Computed values

Crystal; Space group; System; Functional; Result
VSnO2; R-3m, #166; -; mBEEF; "density of states within about 0.2 eV of the Fermi energy 0.266 states/eV per atom; ⟨v_F⟩ 5.462 10⁵ m/s; degree of spin polarisation around E_F 61.37 %; largest local spin magnetic moment μ_spin 1.909 μB"
Pb4HgSTe4; I4mm, #107; -; PBEsol; density of states within about 0.2 eV of the Fermi energy 0.351 states/eV per atom
Mg2AuZn3; R-3m, #166; -; r2SCAN; density of states within about 0.2 eV of the Fermi energy 0.250 states/eV per atom
CaPdGaGe; R3m, #160; -; revTPSS; "density of states within about 0.2 eV of the Fermi energy 0.427 states/eV per atom; ⟨v_F⟩ 6.126 10⁵ m/s"
MoPd4; I4/mmm; -; vdW-DF-cx; density of states within about 0.2 eV of the Fermi energy 1.013 states/eV per atom
TiCrN; P4/nmm, #129; -; HSE03; "density of states within about 0.2 eV of the Fermi energy 0.430 states/eV per atom; Voigt–Reuss–Hill shear modulus 176.9 GPa; isotropic Young's modulus in the Voigt–Reuss–Hill (VRH) scheme 441.2 GPa; C11 553.9 GPa; C12 162.6 GPa; C13 166.3 GPa"
Co5PbGe; P4/mmm, #123; -; PBEsol; "density of states within about 0.2 eV of the Fermi energy 1.667 states/eV per atom; degree of spin polarisation around E_F -78.87 %; Voigt–Reuss–Hill shear modulus 34.46 GPa; isotropic Young's modulus in the Voigt–Reuss–Hill (VRH) scheme 97.10 GPa; C11 228.3 GPa; C12 137.8 GPa"
Pd2AgCu3; P4/mmm, #123; -; r2SCAN; "density of states within about 0.2 eV of the Fermi energy 0.218 states/eV per atom; Voigt–Reuss–Hill shear modulus 40.28 GPa; isotropic Young's modulus in the Voigt–Reuss–Hill (VRH) scheme 111.1 GPa; relative energy vs. the I4/mmm polymorph 5.30 meV per atom; VRH Poisson's ratio 0.379"
CoFe3Ni4; P4/mmm, #123; -; SCAN+rVV10; "density of states within about 0.2 eV of the Fermi energy 0.714 states/eV per atom; degree of spin polarisation around E_F -62.56 %; largest local spin magnetic moment μ_spin 2.907 μB"
Cd4Ag5; I4/mmm, #139; -; PBEsol; density of states within about 0.2 eV of the Fermi energy 0.276 states/eV per atom
PdNiAu6; I4/mmm; +2% biaxial strain in the (001) plane; PBEsol; "density of states within about 0.2 eV of the Fermi energy 0.453 states/eV per atom; E_strained − E_unstrained 1.804 meV per atom; avg. in-plane stress (+ = tension) 0.882 GPa"
RhRu6Pt; P-6m2, #187; on the lattice of RhCo6Pt; r2SCAN; "density of states within about 0.2 eV of the Fermi energy 0.756 states/eV per atom; Voigt–Reuss–Hill shear modulus 278.2 GPa; isotropic Young's modulus in the Voigt–Reuss–Hill (VRH) scheme 728.4 GPa; C11 1032 GPa; C12 437.0 GPa; C13 404.1 GPa"